[HSE06 hybrid DFT] V3Cr in P4/mmm, (110) surface, 8.2 Å film: calculated band gap = 0.00 eV
[HSE06 hybrid DFT] intermetallic MnRhNiGa in F-43m, (110) surface, thickness t = 8.3 Å: calculated band gap = 0.00 eV
[GFN1-xTB (tight binding)] ordered InAs0.2P0.6Sb0.2 in P1: longitudinal speed of sound in a polycrystal = 4.049 km/s, transverse speed of sound in a polycrystal = 1.883 km/s, elastic Debye temperature = 207.7 K
[PET-MAD-S 1.6 (machine-learned potential)] BaPdZnSb2 in Cmme, Pb substituting for Sb (4-fold site), 1 in 12: substitution energy = 0.41 eV
[HSE06 hybrid DFT] Cs2AgPbCl6 in I4/m, neutral Ag-on-Pb antisite, 40-atom cell: density of states within about 0.4 eV of the Fermi level = 0.168 states/eV per atom
[HISS] CaIn2Ga2 in I4/mmm: calculated band gap = 0.00 eV
[optB86b-vdW] Hf2PSe2 in R-3m, sheet, 2 layers: calculated band gap = 0.00 eV
[MS-PBEl] intermetallic CaScZnGa, (110) thin film, ~7 Å thick: work function = 3.45 eV
[vdW-DF-cx] potassium technetium chloride (KTcCl3) in Cc: calculated widest gap near the Fermi level = 1.748 eV, calculated gap between filled and empty levels = 1.748 eV
[r²SCAN+SOC] intermetallic Au3In4 in C2/m, neutral v_In (10-fold site), supercell size: 28 atoms, chemical potential limit: Au-rich (remark: doubtful: it includes the strain energy of another functional's geometry): formation energy = 0.54 eV
[HSE06 hybrid DFT] ordered In0.5Ga0.125Al0.375Sb in Fmm2, neutral Al_In, pure-element reservoirs, 32-atom supercell (remark: doubtful: it includes the strain energy of another functional's geometry): formation energy = -0.09 eV
[HSE06 hybrid DFT] ordered KHgAs0.5Sb0.5 in P3m1, (11-20) surface, thickness t = 7.0 Å (remark: doubtful: it includes the strain energy of another functional's geometry): surface energy = 0.31 J/m2
[DFT (PBEsol)] Ti5Si3 (pentatitanium trisilicide) in P6_3/mcm, Bi_Si, substituted fraction x = 1/18: density of states within about 0.4 eV of the Fermi level = 0.726 states/eV per atom
[rVV10] TiSn3S2Se6 in Cm: calculated band gap = 0.00 eV
[DFT (PBEsol)] Sc2SbS in Pmmn: volume = 21.0 Å³/atom
[HISS] strontium lanthanum gold germanide (SrLaAuGe) in F-43m, Al_Ge, substituted fraction x = 1/8: density of states within about 0.4 eV of the Fermi level = 0.205 states/eV per atom